Simulation summary

At the the bands' velocities (r²SCAN, with PBEsol's spin-orbit correction) level, KWO3 in Pm-3m, cubic (spin-orbit: if heavy) shows an unscreened free-carrier plasma energy (r2SCAN meta-GGA, any SOC correction included) of 5.14 eV. At the r²SCAN's bands fitted to HSE06's (with spin-orbit coupling) level, ordered Cd0.5Zn0.5Sb in P212121, orthorhombic (temperature: 300, bands: hse06, carriers: electrons, doping: 19) shows a band gap used in the calculation (HSE06 with spin-orbit coupling) of 0.43 eV.